First-principles data

trigonal GdScO₃ (P3m1)
functional: revPBE
magnetization M: 1.40 Bohr magnetons per atom

VSnS₄, two-dimensional crystal
functional: HSE06 hybrid DFT
magnetization M: 0.17 Bohr magnetons per atom